Calculated properties

According to PBEsol, the band of the symmetric Si-H stretch of SiH2 bonded to two Si (one mode per cell) at the reacting site after the step SiH2(g) → SiH2* (at the two atoms of one dimer (bare Si and bare Si)) on (2×1) reconstruction of clean Si(001) (computational cell 2.4 nm² in area) (remark: the product may have lower forms) has a d_avg of the bonds involved in the stretching mode of 1.499 angstrom. According to PBEsol, the band of the symmetric Mo-Cl stretch of Cl bonded to Mo (one mode per cell) at the reacting site after the step N-H* + MoCl5 → N-MoCl4* + HCl on β-Si3N4(0001) with 6.0 NH2 and 6.0 NH per nm² (1.5 nm² cell) (remark: the product may have lower forms) has a d_avg of the bonds involved in the stretching mode of 2.336 angstrom.